Computed values

compound & symmetry & method & DD-r2SCANH minimum direct gap minus fundamental gap [eV] \\
\hline
BeGeAsP & Cc & DD-r2SCANH with spin-orbit coupling & 0.41 \\
RuO$_4$ & P$\bar{4}$3n, no. 218 & DD-r2SCANH with spin-orbit coupling & 0.00 \\
BiCa$_2$Na$_3$O$_6$ & Fddd, no. 70 & DD-r2SCANH with spin-orbit coupling & 0.00 \\
Cu2GaBSe4 & I-4 & DD-r2SCANH with spin-orbit coupling & 0.00 \\
CuGaOSe & P21/c & DD-r2SCANH with spin-orbit coupling & 0.02 \\
HfSr$_2$O$_4$ & P4$_2$/ncm, no. 138 & DD-r2SCANH with spin-orbit coupling & 0.04 \\
MgCaS$_2$ & R$\bar{3}$m, no. 166 & DD-r2SCANH & 1.07 \\
HgCuAgSiS$_4$ & I$\bar{4}$, no. 82 & DD-r2SCANH with spin-orbit coupling & 0.00 \\
defect chalcopyrite Ga$_2$ZnS$_4$ & - & DD-r2SCANH with spin-orbit coupling & 0.00 \\
ordered Mg$_{0.4}$Cd$_{0.2}$Zn$_{0.4}$S & I$\bar{4}$m2, no. 119 & DD-r2SCANH with spin-orbit coupling & 0.00 \\
Sr$_3$As$_4$ & Fdd2, no. 43 & DD-r2SCANH with spin-orbit coupling & 0.27 \\
Cu2ZnSiTe2Se2 & C2 & DD-r2SCANH with spin-orbit coupling & 0.00 \\
Ga$_{10}$Ge$_2$O$_{19}$ & Pm, no. 6 & DD-r2SCANH with spin-orbit coupling & 0.00 \\
BaTi5O11 & P21/c & DD-r2SCANH with spin-orbit coupling & 0.00 \\
BiNaO$_2$ & C2/c, no. 15 & DD-r2SCANH with spin-orbit coupling & 0.00 \\
monoclinic BiSrO$_3$ & - & DD-r2SCANH with spin-orbit coupling & 0.86 \\